| Formula | Case | Method | Remark | Result |
|---|---|---|---|---|
| otherwise H-terminated 4H-SiC(0001) | reaction C2H2(g) → C2H2* (addition to dangling bonds; one C atom bonds to each site) at two neighbouring top atoms (bare Si and bare Si), periodic surface cell, 0.98 nm² | r²SCAN+rVV10 | not checked against measurements; its electronic state is in doubt | energy change on going from the separated reactants to the product -4.37 eV |
| bare Mo(110) | reaction MoOCl4 → MoOCl3* + Cl*, 1.12 nm² cell, gas at 10 Pa | transition-state theory on optB88-vdW//r²SCAN+rVV10 | r2SCAN+rVV10 missed its lab check on sticking probabilities; a lower, reacted state exists; an upper limit; no saddle was found | decadic logarithm of the reaction probability per incident molecule at 250 °C 0.0 |
| the reaction cyclo[CH(SiI2)CHCHCHCH]* → cyclo[CH(SiI)CHCHCHCH]* + I* on Si-terminated C54-TiSi2(111) | - | optB88-vdW//rev-vdW-DF2 | not checked against measurements | reaction energy relative to isolated adsorbed species, without coadsorbate interactions -0.06 eV |
| gas-phase ion-pair formation e⁻ + TeCl(SMe) → TeCl⁻ + SMe⁺ + e⁻ | - | r²SCAN-D4//ωB97X-D3(BJ) | not checked against measurements | Eth (thermochemical, 0 K) 9.04 eV |